Calculated properties

CoNiSi4 (R-3m), Au substituting for Ni, 1 in 4
functional: PBEsol
electronic density of states near the Fermi level (within about 0.4 eV): 0.193 states/eV per atom